Simulation summary

Q: What does PET-OMat-S (machine-learned potential) give for orthorhombic HfZr3Mo2Ge4 (No. 38)?
A: The ΔH_f is -0.7 eV/atom.

Q: What does HLE17 give for trigonal FrAu3Se2 (No. 164)?
A: The calculated maximum gap around the Fermi energy is 3.166 eV and the calculated gap between the highest occupied and lowest unoccupied levels is 3.166 eV.

Task: estimate the PBEsol result for hexagonal LaPdSi (No. 194).
Answer: K_0 99 GPa

Task: estimate the HSE06 result for a Se-for-P substitution in tetragonal Zn2SnSiP4 (No. 82) (1/16 substitution) (remark: doubtful: it includes the strain energy of another functional's geometry).
Answer: energy of substitution 0.8 eV